DFT-r2SCAN gives LiLuMo2O8(100) surface (I-4, no. 82) an E_surf of 0.85 J m⁻².
r²SCAN+U gives CaMnAlF7(011) surface (P2/m, no. 10) (remark: may be polar) an E_surf of 0.66 J m⁻².
r²SCAN+rVV10 predicts that Rb6PdGe4Cl24(001) surface (C2/m, no. 12) (another cut) has an E_surf of 0.11 J m⁻².
DFT-r2SCAN gives NH4Ga4F12(01-11) surface (P3m1, no. 156) an E_surf of 0.06 J m⁻².
DFT-r2SCAN gives Pb2GeTa4O13(010) surface (P1, no. 1) an E_surf of 1.00 J m⁻².
DFT-r2SCAN predicts that Sr6Sn2NH(100) surface (Fm-3m, no. 225) (remark: may be polar) has an E_surf of 0.80 J m⁻².
DFT-r2SCAN gives Cs3Bi2V3O12(110) surface (C2/c, no. 15) an E_surf of 0.31 J m⁻².
DFT-r2SCAN predicts that CaZn2(10-10) surface (P63/mmc, no. 194) has an E_surf of 0.77 J m⁻².
r²SCAN+rVV10 gives the (110) surface of Ca2BeH2F4 (I-42m) (remark: perhaps lowered by a distortion) an E_surf of 0.40 J m⁻².
r²SCAN+rVV10 gives ordered RbNaSnSbBr0.5Cl0.5(0001) surface (P-3m1, no. 164) an E_surf of 0.42 J m⁻².
DFT-r2SCAN predicts that GeRu3O8(010) surface (Pmmm, no. 47) has an E_surf of 1.52 J m⁻².
DFT-r2SCAN predicts that SrAcGaTiO6(100) surface (P42/mmc, no. 131) has an E_surf of 1.49 J m⁻².
r²SCAN+rVV10 predicts that Bi3PTe2Br2(11-20) surface (R3m, no. 160) has an E_surf of 0.54 J m⁻².
DFT-r2SCAN predicts that the (100) surface of Cs5ScWO4(BO3)2 (P21) has an E_surf of 0.22 J m⁻².
DFT-r2SCAN predicts that CaCO3(110) surface (Cc, no. 9) (another cut) (remark: may be polar) has an E_surf of 1.01 J m⁻². In the lab, CaCO3 (R-3c) shows a surface energy of 0.23 J/m² (experimental).
DFT-r2SCAN predicts that MnCoZn2(101) surface (I4/mmm, no. 139) has an E_surf of 1.84 J m⁻².
r²SCAN+rVV10 gives ordered W0.875Mo0.125Se2(0001) surface (P-6m2, no. 187) an E_surf of 0.19 J m⁻².
DFT-r2SCAN predicts that the (10-1) surface of La3YW4B16 (Pm) (remark: may be polar) has an E_surf of 2.26 J m⁻².
DFT-r2SCAN gives Sr4Al6WO16(301) surface (I-4, no. 82) (remark: perhaps lowered by a distortion) an E_surf of 1.32 J m⁻².
DFT-r2SCAN predicts that the (10-11) surface of YAs (P63/mmc) has an E_surf of 1.15 J m⁻².
r²SCAN+rVV10 gives Be2(NH3)B2N2F4(0001) surface (R3, no. 146) an E_surf of 0.21 J m⁻².
DFT-r2SCAN gives Ag2MgGeS4(110) surface (I-4, no. 82) an E_surf of 0.62 J m⁻².
r²SCAN+rVV10 gives Ba4Bi2Te(321) surface (I-42d, no. 122) an E_surf of 0.62 J m⁻².
r²SCAN+rVV10 gives POBr(102) surface (P212121, no. 19) an E_surf of 0.14 J m⁻².
r²SCAN+rVV10 gives the (111) surface of Li2Sn2S3 (C2/m) an E_surf of 0.34 J m⁻².
DFT-r2SCAN predicts that YCoC2(100) surface (Amm2, no. 38) (no spin) has an E_surf of 1.98 J m⁻².
r²SCAN+rVV10 gives Ag2HgSnTe2Se2(110) surface (C2, no. 5) an E_surf of 0.37 J m⁻².
DFT-r2SCAN predicts that CaGaTiN3(100) surface (Cc, no. 9) (remark: may be polar) has an E_surf of 1.50 J m⁻².
DFT-r2SCAN predicts that CaRhIr(001) surface (P4122, no. 91) has an E_surf of 1.76 J m⁻².
DFT-r2SCAN predicts that Fe5CoB2(010) surface (Pmn21, no. 31) has an E_surf of 2.85 J m⁻².
DFT-r2SCAN predicts that the (100) surface of CaIrSi3 (I4mm) has an E_surf of 1.15 J m⁻².
r²SCAN+rVV10 gives ordered Mg0.25Cd0.75Sb0.5As1.5(22-1) surface (P1, no. 1) (remark: may be polar) an E_surf of 0.66 J m⁻².